Relaxed structures from a DFT study of Ga on Si's site next to Sc on Si's site in SiC (P63mc)

They can include metastable forms and reference structures, such as a clean host or a free molecule. Learned potentials proposed many of the starting structures, and made any amorphous part.

A periodic cell (C200GaScSi198, charge -1, net moment 1 μB), relaxed in HSEsol:
400
Lattice="15.3109 0 0 -7.6554 13.2596 0 0 0 20.0429" pbc="T T T"
Si -0.001 0 0.002
Si 3.062 -0.001 0.002
Si 6.123 -0.001 0.002
Si 9.187 0 0
Si 12.248 0.001 0
Si -1.532 2.652 0
Si 7.656 2.652 -0.001
Si 10.718 2.652 0
Si -3.062 5.304 0
Si 6.125 5.304 -0.002
Si 9.187 5.303 -0.001
Si -4.593 7.957 0.002
Si -1.532 7.956 -0.002
Si -6.124 10.608 0.002
Si -3.063 10.608 0.002
Si -0.001 10.608 -0.002
C 0 0 1.879
C 3.063 0 1.88
C 6.123 -0.001 1.88
C 9.187 0 1.878
C 12.249 0 1.879
C -1.531 2.652 1.879
C 1.529 2.654 1.873
C 4.595 2.655 1.871
C 7.656 2.652 1.877
C 10.718 2.652 1.879
C -3.062 5.303 1.878
C 0 5.303 1.874
C 3.062 5.304 1.875
C 6.125 5.304 1.876
C 9.187 5.303 1.877
C -4.593 7.957 1.88
C -1.53 7.955 1.875
C 1.533 7.955 1.872
C 4.593 7.955 1.875
C 7.654 7.953 1.871
C -6.124 10.607 1.88
C -3.061 10.607 1.879
C 0.002 10.608 1.875
C 3.063 10.608 1.874
C 6.122 10.609 1.873
Si 0.001 1.768 2.507
Si 3.063 1.774 2.498
Si 6.124 1.769 2.503
Si 9.187 1.768 2.506
Si 12.249 1.768 2.507
Si -1.531 4.42 2.506
Si 1.531 4.42 2.502
Si 4.594 4.42 2.503
Si 7.655 4.42 2.505
Si 10.718 4.42 2.506
Si -3.062 7.072 2.505
Si 0.002 7.071 2.5
Si 3.063 7.072 2.502
Si 6.124 7.071 2.503
Si 9.185 7.072 2.503
Si -4.59 9.726 2.515
Si -1.529 9.723 2.505
Si 1.533 9.722 2.5
Si 4.593 9.723 2.502
Si 7.651 9.72 2.498
Si -6.124 12.375 2.511
Si -3.063 12.372 2.515
Si 0 12.376 2.506
Si 3.062 12.375 2.506
Si 6.125 12.375 2.507
C 0.001 1.768 4.391
C 3.064 1.784 4.37
C 6.124 1.773 4.384
C 9.187 1.768 4.391
C 12.249 1.768 4.391
C -1.53 4.42 4.39
C 1.532 4.423 4.384
C 4.595 4.423 4.386
C 7.655 4.42 4.388
C 10.718 4.42 4.391
C -3.061 7.07 4.387
C 0.007 7.067 4.379
C 3.064 7.071 4.386
C 6.122 7.069 4.386
C 9.182 7.069 4.384
C -4.589 9.726 4.401
C -1.522 9.719 4.383
C 1.539 9.72 4.379
C 4.592 9.721 4.384
C 7.642 9.715 4.37
C -6.123 12.375 4.392
C -3.062 12.371 4.401
C 0.002 12.376 4.387
C 3.063 12.375 4.39
C 6.125 12.374 4.391
Si 3.063 0.021 5.006
Si 6.123 0.005 5.006
Si -1.529 2.652 5.011
Si 1.534 2.657 5.007
Si 4.594 2.657 5.008
Si 7.655 2.653 5.009
Si 10.718 2.652 5.011
Si -3.061 5.305 5.012
Si 0.003 5.304 5.007
Si 3.063 5.304 5.007
Si 6.124 5.304 5.009
Si 9.185 5.304 5.009
Si -1.521 7.95 5.001
Si 1.534 7.954 5.006
Si 4.593 7.955 5.007
Si 7.652 7.953 5.008
Si 10.713 7.954 5.006
Si -3.046 10.599 5.042
Si 0.01 10.602 5.001
Si 3.064 10.605 5.007
Si 6.122 10.603 5.007
Si 9.169 10.597 5.006
Si -7.651 13.257 5.014
Si 1.531 13.258 5.012
Si 4.595 13.258 5.011
C 3.063 0.12 6.845
C 9.083 10.547 6.845
C 0.002 -0.001 6.893
C 6.128 0.015 6.874
C 9.189 0 6.891
C 12.249 0 6.89
C -1.531 2.652 6.89
C 1.524 2.673 6.885
C 4.604 2.672 6.888
C 7.658 2.656 6.886
C 10.718 2.652 6.89
C -3.061 5.302 6.891
C 0.005 5.301 6.885
C 3.064 5.306 6.886
C 6.124 5.304 6.888
C 9.184 5.3 6.886
C -1.505 7.927 6.868
C 7.644 7.937 6.888
C 10.706 7.945 6.874
C 1.538 7.952 6.885
C 4.592 7.953 6.886
C -2.965 10.552 6.918
C 0.038 10.599 6.868
C 3.067 10.605 6.885
C 6.103 10.604 6.885
Ga -4.622 11.508 7.45
Si 1.536 0.905 7.504
Si 4.591 0.9 7.503
Si 7.656 0.889 7.518
Si 10.718 0.884 7.517
Si 13.782 0.882 7.516
Si 0 3.541 7.514
Si 3.064 3.54 7.512
Si 6.128 3.542 7.514
Si 9.187 3.536 7.516
Si 12.249 3.535 7.517
Si -1.521 6.178 7.517
Si 1.533 6.187 7.513
Si 4.594 6.187 7.514
Si 7.652 6.182 7.514
Si 10.713 6.185 7.518
Si -3.043 8.778 7.499
Si 0.005 8.837 7.508
Si 3.064 8.839 7.513
Si 6.122 8.837 7.512
Si 9.172 8.834 7.503
Si -1.468 11.506 7.499
Si 1.545 11.488 7.517
Si 4.589 11.489 7.514
Si 7.64 11.477 7.504
C -3.057 8.62 9.328
C -1.338 11.597 9.328
C 1.505 0.924 9.398
C 4.597 0.887 9.401
C 7.676 0.92 9.403
C 10.721 0.886 9.402
C 13.775 0.887 9.402
C -0.001 3.536 9.401
C 3.065 3.54 9.402
C 6.127 3.54 9.402
C 9.188 3.535 9.401
C 12.249 3.532 9.402
C -1.508 6.152 9.402
C 1.535 6.186 9.401
C 4.594 6.187 9.401
C 7.653 6.183 9.402
C 10.697 6.153 9.403
C 0.003 8.838 9.396
C 3.066 8.837 9.401
C 6.122 8.836 9.402
C 9.186 8.835 9.401
C 1.573 11.49 9.402
C 4.593 11.493 9.401
C 7.608 11.495 9.398
C -4.912 11.676 9.406
Sc -3.124 10.644 9.84
Si 6.157 0.018 10.014
Si 9.19 0.001 10.016
Si 12.248 0 10.019
Si 15.303 0.004 10.018
Si -1.532 2.653 10.019
Si 1.526 2.674 10.025
Si 4.598 2.657 10.021
Si 7.663 2.664 10.023
Si 10.718 2.652 10.019
Si -3.061 5.3 10.016
Si 0.009 5.294 10.023
Si 3.065 5.306 10.02
Si 6.123 5.305 10.021
Si 9.179 5.291 10.023
Si -1.525 7.924 10.011
Si 7.654 7.95 10.021
Si 10.718 7.919 10.014
Si 1.531 7.956 10.017
Si 4.593 7.953 10.02
Si 0.031 10.618 10.011
Si 3.075 10.605 10.023
Si 6.103 10.601 10.025
Si 3.037 0.085 10.063
Si 9.1 10.587 10.063
C -0.001 0.001 11.9
C 3.059 0.022 11.93
C 6.125 0.005 11.901
C 9.186 0.001 11.9
C 12.248 0 11.901
C -1.531 2.653 11.901
C 1.531 2.66 11.907
C 4.593 2.656 11.904
C 7.655 2.656 11.904
C 10.717 2.652 11.901
C -3.063 5.304 11.9
C 0.002 5.304 11.904
C 3.062 5.306 11.902
C 6.123 5.305 11.903
C 9.183 5.302 11.904
C -1.531 7.955 11.898
C 1.53 7.956 11.9
C 4.592 7.955 11.902
C 7.651 7.954 11.904
C 10.714 7.953 11.901
C 0.001 10.608 11.898
C 3.063 10.606 11.904
C 6.117 10.604 11.907
C 9.166 10.599 11.93
C -3.075 10.615 12.005
Si 0 1.77 12.527
Si 3.062 1.782 12.545
Si 6.125 1.768 12.528
Si 9.185 1.768 12.525
Si 12.248 1.768 12.525
Si -1.532 4.422 12.525
Si 1.53 4.425 12.532
Si 4.593 4.422 12.529
Si 7.654 4.421 12.531
Si 10.717 4.421 12.525
Si -3.063 7.076 12.523
Si -0.004 7.076 12.526
Si 3.059 7.073 12.526
Si 6.122 7.071 12.529
Si 9.187 7.072 12.528
Si -4.588 9.726 12.539
Si -1.547 9.733 12.523
Si 1.526 9.726 12.526
Si 4.588 9.722 12.532
Si 7.643 9.717 12.545
Si -6.127 12.377 12.534
Si -3.062 12.37 12.539
Si -0.004 12.374 12.523
Si 3.06 12.375 12.525
Si 6.123 12.375 12.527
C 0 1.769 14.414
C 3.06 1.777 14.426
C 6.124 1.772 14.416
C 9.186 1.769 14.413
C 12.248 1.768 14.412
C -1.532 4.421 14.413
C 1.53 4.423 14.417
C 4.592 4.422 14.415
C 7.654 4.421 14.416
C 10.717 4.42 14.413
C -3.064 7.073 14.414
C 0 7.072 14.413
C 3.061 7.073 14.413
C 6.122 7.072 14.415
C 9.183 7.07 14.416
C -4.608 9.717 14.431
C -1.523 9.719 14.421
C 1.531 9.724 14.413
C 4.59 9.723 14.417
C 7.646 9.721 14.426
C -6.125 12.376 14.42
C -3.063 12.392 14.431
C -0.002 12.376 14.414
C 3.061 12.376 14.413
C 6.123 12.376 14.414
Si -0.001 0 15.033
Si 3.062 0.005 15.039
Si 6.123 0.004 15.036
Si 9.183 0 15.03
Si 12.247 0.001 15.03
Si -1.532 2.653 15.03
Si 1.529 2.656 15.036
Si 4.594 2.655 15.036
Si 7.655 2.653 15.032
Si 10.717 2.653 15.03
Si -3.063 5.307 15.03
Si -0.002 5.306 15.031
Si 3.061 5.306 15.032
Si 6.123 5.305 15.033
Si 9.186 5.304 15.032
Si -1.531 7.958 15.032
Si 1.529 7.957 15.03
Si 4.591 7.956 15.032
Si 7.653 7.954 15.036
Si 10.714 7.955 15.036
Si -3.064 10.609 15.02
Si -0.002 10.607 15.032
Si 3.059 10.608 15.031
Si 6.12 10.608 15.036
Si 9.182 10.605 15.039
C -0.002 0.001 16.914
C 3.059 0.002 16.918
C 6.126 0.002 16.916
C 9.186 0.001 16.911
C 12.248 0.001 16.911
C -1.533 2.652 16.911
C 1.528 2.653 16.915
C 4.594 2.653 16.915
C 7.656 2.652 16.912
C 10.717 2.652 16.911
C -3.063 5.304 16.911
C -0.002 5.305 16.911
C 3.061 5.305 16.912
C 6.124 5.304 16.912
C 9.187 5.303 16.912
C -1.533 7.955 16.914
C 1.53 7.957 16.911
C 4.592 7.956 16.912
C 7.654 7.955 16.915
C 10.716 7.953 16.916
C -3.063 10.608 16.909
C 0 10.61 16.914
C 3.061 10.609 16.911
C 6.122 10.609 16.915
C 9.183 10.609 16.918
Si 1.529 0.885 17.541
Si 4.593 0.884 17.54
Si 7.655 0.884 17.54
Si 10.717 0.885 17.537
Si 13.778 0.885 17.538
Si -0.002 3.537 17.538
Si 3.061 3.537 17.538
Si 6.125 3.536 17.538
Si 9.187 3.536 17.538
Si 12.248 3.537 17.537
Si -1.533 6.189 17.538
Si 1.529 6.189 17.536
Si 4.593 6.188 17.538
Si 7.655 6.187 17.538
Si 10.717 6.188 17.54
Si -3.063 8.842 17.537
Si -0.002 8.841 17.537
Si 3.061 8.841 17.536
Si 6.123 8.84 17.538
Si 9.186 8.84 17.54
Si -4.593 11.492 17.539
Si -1.533 11.492 17.537
Si 1.53 11.493 17.538
Si 4.591 11.493 17.538
Si 7.654 11.493 17.541
C 1.53 0.884 19.426
C 4.593 0.884 19.424
C 7.656 0.884 19.425
C 10.717 0.885 19.423
C 13.779 0.884 19.423
C -0.002 3.536 19.421
C 3.061 3.536 19.422
C 6.126 3.536 19.422
C 9.187 3.536 19.422
C 12.248 3.536 19.423
C -1.532 6.187 19.422
C 1.53 6.188 19.421
C 4.593 6.188 19.422
C 7.656 6.187 19.422
C 10.717 6.188 19.425
C -3.063 8.841 19.423
C 0 8.84 19.422
C 3.062 8.841 19.421
C 6.124 8.84 19.422
C 9.186 8.84 19.424
C -4.593 11.492 19.425
C -1.532 11.492 19.423
C 1.531 11.493 19.422
C 4.592 11.493 19.421
C 7.655 11.493 19.426
Si 1.529 2.653 20.04
Si 4.594 2.653 20.039
Si -0.001 5.304 20.04
Si 3.062 5.304 20.04
Si 1.531 7.956 20.039
Si 4.593 7.956 20.04
Si 7.655 7.955 20.039
Si 3.062 10.609 20.04
Si 6.123 10.609 20.04

A periodic cell (C200GaScSi198, charge -2), relaxed in HSEsol:
400
Lattice="15.3109 0 0 -7.6554 13.2596 0 0 0 20.0429" pbc="T T T"
Si 3.062 0.001 0.001
Si 6.124 0.001 0.002
Si 9.187 0.001 0.001
Si 13.779 2.649 0.031
Si 4.594 2.653 0
Si 7.654 2.653 0
Si 3.063 5.303 0
Si 6.124 5.303 0.001
Si 9.185 5.303 0
Si -1.531 7.953 0.004
Si 1.532 7.954 0
Si 4.593 7.954 0
Si 7.655 7.954 0
Si 10.716 7.954 0
Si -3.063 10.606 0.002
Si 0 10.606 0.002
Si 6.124 10.605 -0.001
C 3.064 0 1.876
C 6.124 0 1.878
C 9.184 0 1.876
C 13.779 2.648 1.924
C 1.546 2.657 1.857
C 4.596 2.653 1.875
C 7.652 2.653 1.875
C 10.702 2.657 1.857
C 0.012 5.311 1.859
C 3.064 5.304 1.877
C 6.124 5.304 1.878
C 9.184 5.304 1.877
C 12.236 5.311 1.859
C -1.531 7.953 1.88
C 1.533 7.955 1.874
C 4.593 7.954 1.877
C 7.655 7.954 1.877
C 10.715 7.955 1.874
C -3.062 10.606 1.878
C 0 10.606 1.878
C 3.061 10.599 1.869
C 6.124 10.603 1.875
C 9.188 10.599 1.869
C 4.589 13.24 1.856
C 7.659 13.24 1.856
Si 0.043 1.74 2.504
Si 12.205 1.74 2.503
Si 3.066 1.769 2.512
Si 6.124 1.769 2.508
Si 9.182 1.769 2.512
Si 1.529 4.417 2.505
Si 4.593 4.419 2.508
Si 7.655 4.419 2.508
Si 10.719 4.417 2.505
Si -1.531 4.462 2.506
Si -3.067 7.071 2.512
Si 0.004 7.071 2.512
Si 3.062 7.07 2.508
Si 6.124 7.071 2.507
Si 9.186 7.07 2.508
Si -4.595 9.72 2.506
Si -1.531 9.721 2.508
Si 1.532 9.72 2.506
Si 4.593 9.723 2.507
Si 7.655 9.723 2.507
Si -6.12 12.365 2.504
Si -3.063 12.375 2.508
Si 0 12.375 2.508
Si 3.057 12.365 2.504
Si 6.124 12.376 2.505
C 0.213 1.641 4.309
C 12.035 1.641 4.309
C -1.531 4.647 4.315
C 3.109 1.769 4.393
C 6.124 1.767 4.391
C 9.139 1.769 4.393
C 1.531 4.418 4.389
C 4.596 4.422 4.392
C 7.652 4.422 4.392
C 10.717 4.418 4.389
C -3.085 7.106 4.393
C 0.023 7.106 4.393
C 3.065 7.072 4.392
C 6.124 7.071 4.392
C 9.183 7.072 4.392
C -4.59 9.719 4.388
C -1.531 9.726 4.39
C 1.527 9.719 4.388
C 4.592 9.719 4.39
C 7.656 9.719 4.39
C -6.089 12.325 4.374
C 3.026 12.325 4.374
C -3.056 12.371 4.389
C -0.007 12.371 4.389
C 6.124 12.375 4.385
Sc 13.779 2.633 4.936
Si 6.124 -0.001 5.01
Si 1.562 2.631 5.006
Si 10.686 2.631 5.006
Si 4.608 2.652 5.014
Si 7.64 2.652 5.014
Si -3.063 5.337 5.008
Si 0 5.337 5.008
Si 3.058 5.301 5.011
Si 6.124 5.306 5.012
Si 9.19 5.301 5.011
Si -4.6 7.966 5.014
Si -1.531 7.957 5.008
Si 1.537 7.966 5.014
Si 4.594 7.956 5.012
Si 7.654 7.956 5.012
Si -6.114 10.592 5.012
Si -3.062 10.606 5.008
Si -0.001 10.606 5.008
Si 3.051 10.592 5.012
Si 6.124 10.614 5.011
Si -7.607 13.225 5.002
Si 4.544 13.225 5.002
Si -4.588 13.254 5.007
Si 1.525 13.254 5.007
C -7.564 13.205 6.848
C 4.501 13.205 6.848
C 3.081 0.001 6.889
C 6.124 0.001 6.89
C 9.167 0.001 6.889
C 1.534 2.655 6.893
C 4.598 2.656 6.895
C 7.65 2.656 6.895
C 10.714 2.655 6.893
C -3.077 5.331 6.894
C 0.015 5.331 6.894
C 3.064 5.306 6.893
C 6.124 5.306 6.892
C 9.184 5.306 6.893
C -1.531 7.96 6.89
C 1.536 7.96 6.894
C 4.594 7.955 6.892
C 7.654 7.955 6.892
C 10.712 7.96 6.894
C -3.061 10.607 6.889
C -0.002 10.607 6.889
C 3.052 10.588 6.892
C 6.124 10.609 6.891
C 9.196 10.588 6.892
C -1.531 2.775 7.018
Si 1.531 0.875 7.504
Si 4.596 0.885 7.513
Si 7.652 0.885 7.513
Si 10.717 0.875 7.504
Ga 13.779 0.886 7.519
Si 3.056 3.533 7.516
Si 6.124 3.538 7.52
Si 9.192 3.533 7.516
Si -0.009 3.556 7.531
Si 12.257 3.556 7.531
Si -1.531 6.187 7.513
Si 1.532 6.196 7.517
Si 4.593 6.189 7.516
Si 7.656 6.189 7.516
Si 10.716 6.196 7.517
Si -3.063 8.84 7.513
Si 0 8.84 7.513
Si 3.06 8.838 7.519
Si 6.124 8.848 7.514
Si 9.188 8.838 7.519
Si -4.594 11.493 7.511
Si -1.531 11.493 7.512
Si 1.531 11.493 7.511
Si 4.579 11.498 7.505
Si 7.669 11.498 7.505
C 1.53 0.886 9.403
C 4.594 0.885 9.403
C 7.654 0.885 9.403
C 10.718 0.886 9.403
C 3.066 3.539 9.406
C 6.124 3.539 9.407
C 9.182 3.539 9.406
C 0.02 3.551 9.43
C 12.228 3.551 9.43
C -1.531 6.189 9.407
C 1.535 6.195 9.407
C 4.594 6.19 9.404
C 7.654 6.19 9.404
C 10.713 6.195 9.407
C -3.063 8.841 9.403
C 0 8.841 9.403
C 3.063 8.842 9.407
C 6.124 8.842 9.403
C 9.185 8.842 9.407
C -4.593 11.493 9.402
C -1.531 11.493 9.401
C 1.53 11.493 9.402
C 4.591 11.495 9.402
C 7.657 11.495 9.402
C 13.779 0.879 9.522
Si 3.056 0.004 10.016
Si 6.124 0.002 10.018
Si 9.192 0.004 10.016
Si 12.257 0.007 10.034
Si 15.302 0.007 10.034
Si -1.531 2.652 10.014
Si 1.531 2.654 10.023
Si 4.592 2.653 10.019
Si 7.656 2.653 10.019
Si 10.717 2.654 10.023
Si 0.004 5.305 10.027
Si 3.062 5.305 10.019
Si 6.124 5.306 10.02
Si 9.187 5.305 10.019
Si 12.244 5.305 10.027
Si -4.595 7.959 10.02
Si -1.531 7.954 10.018
Si 1.533 7.959 10.02
Si 4.594 7.959 10.019
Si 7.654 7.959 10.019
Si -6.129 10.614 10.017
Si -3.064 10.61 10.017
Si 0.001 10.61 10.017
Si 3.066 10.614 10.017
Si 6.124 10.618 10.012
C 3.064 0 11.903
C 6.124 0.001 11.901
C 9.184 0 11.903
C -1.531 2.666 11.915
C 1.535 2.651 11.909
C 4.593 2.652 11.903
C 7.655 2.652 11.903
C 10.714 2.651 11.909
C -3.063 5.312 11.911
C 0 5.312 11.911
C 3.062 5.305 11.903
C 6.124 5.305 11.902
C 9.186 5.305 11.903
C -4.593 7.959 11.903
C -1.531 7.959 11.903
C 1.53 7.959 11.903
C 4.593 7.958 11.901
C 7.655 7.958 11.901
C -6.123 10.61 11.902
C -3.062 10.609 11.901
C -0.001 10.609 11.901
C 3.06 10.61 11.902
C 6.124 10.611 11.9
C -7.644 13.255 11.922
C 4.581 13.255 11.922
Si -0.003 1.77 12.527
Si 3.061 1.768 12.528
Si 6.124 1.769 12.525
Si 9.187 1.768 12.528
Si 12.251 1.77 12.527
Si -1.531 4.423 12.533
Si 1.529 4.42 12.527
Si 4.592 4.42 12.525
Si 7.656 4.42 12.525
Si 10.719 4.42 12.527
Si -3.062 7.075 12.53
Si 0 7.075 12.53
Si 3.062 7.074 12.525
Si 6.124 7.074 12.525
Si 9.187 7.074 12.525
Si -4.594 9.726 12.525
Si -1.531 9.726 12.525
Si 1.531 9.726 12.525
Si 4.593 9.728 12.523
Si 7.655 9.728 12.523
Si -6.122 12.377 12.534
Si -3.063 12.377 12.525
Si 0 12.377 12.525
Si 3.059 12.377 12.534
Si 6.124 12.381 12.528
C 0 1.769 14.418
C 3.063 1.767 14.416
C 6.124 1.768 14.412
C 9.185 1.767 14.416
C 12.248 1.769 14.418
C -1.531 4.425 14.421
C 1.531 4.421 14.415
C 4.593 4.42 14.412
C 7.655 4.42 14.412
C 10.717 4.421 14.415
C -3.062 7.075 14.416
C 0 7.075 14.416
C 3.062 7.073 14.412
C 6.124 7.072 14.412
C 9.186 7.073 14.412
C -4.592 9.725 14.412
C -1.531 9.725 14.413
C 1.53 9.725 14.412
C 4.592 9.725 14.411
C 7.656 9.725 14.411
C -6.12 12.374 14.42
C -3.061 12.376 14.413
C -0.001 12.376 14.413
C 3.058 12.374 14.42
C 6.124 12.376 14.417
Si 0 0.001 15.032
Si 3.063 0 15.033
Si 6.124 0 15.031
Si 9.185 0 15.033
Si 12.248 0.001 15.032
Si -1.531 2.654 15.033
Si 1.53 2.652 15.032
Si 4.593 2.652 15.03
Si 7.655 2.652 15.03
Si 10.718 2.652 15.032
Si -3.062 5.305 15.034
Si 0 5.305 15.034
Si 3.062 5.305 15.029
Si 6.124 5.304 15.029
Si 9.186 5.305 15.029
Si -4.593 7.957 15.031
Si -1.531 7.958 15.033
Si 1.53 7.957 15.031
Si 4.593 7.957 15.029
Si 7.655 7.957 15.029
Si -6.123 10.608 15.032
Si -3.062 10.608 15.031
Si -0.001 10.608 15.031
Si 3.061 10.608 15.032
Si 6.124 10.609 15.029
C -0.001 0 16.912
C 3.064 0 16.912
C 6.124 0 16.91
C 9.185 0 16.912
C 12.249 0 16.912
C -1.531 2.652 16.912
C 1.531 2.653 16.912
C 4.594 2.652 16.909
C 7.654 2.652 16.909
C 10.717 2.653 16.912
C -3.063 5.304 16.913
C 0.001 5.304 16.913
C 3.063 5.305 16.907
C 6.124 5.304 16.909
C 9.185 5.305 16.907
C -4.594 7.956 16.909
C -1.531 7.957 16.911
C 1.531 7.956 16.909
C 4.593 7.955 16.908
C 7.655 7.955 16.908
C -6.124 10.606 16.91
C -3.062 10.607 16.911
C -0.001 10.607 16.911
C 3.061 10.606 16.91
C 6.124 10.605 16.907
Si 1.531 0.884 17.538
Si 4.593 0.884 17.539
Si 7.655 0.884 17.539
Si 10.717 0.884 17.538
Si 13.779 0.886 17.542
Si -0.003 3.534 17.543
Si 3.063 3.537 17.535
Si 6.124 3.536 17.537
Si 9.185 3.537 17.535
Si 12.251 3.534 17.543
Si -1.531 6.188 17.539
Si 1.533 6.188 17.536
Si 4.593 6.188 17.537
Si 7.655 6.188 17.537
Si 10.715 6.188 17.536
Si -3.063 8.839 17.539
Si 0 8.839 17.539
Si 3.062 8.839 17.537
Si 6.124 8.839 17.537
Si 9.186 8.839 17.537
Si -4.594 11.491 17.539
Si -1.531 11.492 17.539
Si 1.531 11.491 17.539
Si 4.593 11.489 17.535
Si 7.655 11.489 17.535
C 1.532 0.883 19.418
C 4.594 0.884 19.421
C 7.654 0.884 19.421
C 10.716 0.883 19.418
C 13.779 0.885 19.426
C -0.002 3.533 19.427
C 3.066 3.538 19.415
C 6.124 3.537 19.42
C 9.182 3.538 19.415
C 12.251 3.533 19.427
C -1.531 6.188 19.42
C 1.535 6.188 19.416
C 4.594 6.187 19.42
C 7.654 6.187 19.421
C 10.713 6.188 19.416
C -3.063 8.838 19.423
C 0 8.838 19.423
C 3.063 8.837 19.418
C 6.124 8.837 19.42
C 9.186 8.837 19.418
C -4.593 11.491 19.422
C -1.531 11.491 19.423
C 1.531 11.491 19.422
C 4.593 11.485 19.414
C 7.655 11.485 19.414
Si 1.536 2.654 20.038
Si 10.712 2.654 20.038
Si 0.005 5.305 20.039
Si 12.243 5.305 20.039
Si 3.063 10.604 20.04
Si 9.185 10.604 20.04
Si 4.593 13.252 20.037
Si 7.655 13.252 20.037
